Crystal, Case, Functional, Remark, d_min(In–C) [Å], d_max(In–C) [Å], Adsorbate–surface In–O bond length [Å], Height z (z = 0 at the top heavy atom of the adsorbate-free surface) [Å]
(10-10) surface of AlN with one OH group bound to each outermost aluminum atom and one hydrogen atom to each outermost nitrogen atom, "In atom (bonded to 3 C, and to O of the surface) of intact adsorbed InMe3, at a coverage of 1.08/nm²", r²SCAN+rVV10, "the surface is metastable, as it has a lower form", 2.17, 2.21, 2.33, 2.1